Simulation summary

| Compound | System | Theory | Remark | Number of contacts from film O to electrode Pt, normalized by interface area [per nm²] | Minimum O(film)–Pt(electrode) interatomic distance d_min [Å] | avg. contact length, film O to electrode Pt [Å] | Number of contacts from film Pb to electrode Pt, normalized by interface area [per nm²] | Minimum Pb(film)–Pt(electrode) interatomic distance d_min [Å] | avg. contact length, film Pb to electrode Pt [Å] |
|---|---|---|---|---|---|---|---|---|---|
| metal-ferroelectric-metal stack of (001)-oriented P4mm PbTiO3 and Pt(001) electrodes at zero bias | 25 cation planes thick, ending in PbO, fcc Pt strained to fit the film, abrupt single-domain model, at the interface that the polarization points away from | r²SCAN+rVV10 | not checked against measurements | 6.6 | 1.98 | 1.98 | 6.6 | 2.75 | 2.75 |